Calculated properties

Q: What does harmonic transition-state theory on RPBE//rev-vdW-DF2 give for the elementary step RuO(chd)(ads) → Ru(chd)(ads) + O(ads) on Ru(0001) (chd: 1,3-cyclohexadiene) (remark: an adsorbate's ring lies on the surface, and has nearly left its metal; the barrier may be far too high, as the path may not begin at the reactant's lowest pose)?
A: The lg(k<sub>fwd</sub>/s⁻¹) at 200 °C is 13.0, the lg(k<sub>fwd</sub>/s⁻¹) at 300 °C is 13.1 and the lg(k<sub>fwd</sub>/s⁻¹) at 400 °C is 13.1.